HSE06 hybrid DFT predicts that Mn₃Ba₂As₂O₂ (I4̄m2) (-3% uniaxial strain along [110], other dimensions held) has a maximum local spin moment of 3.918 μ_B.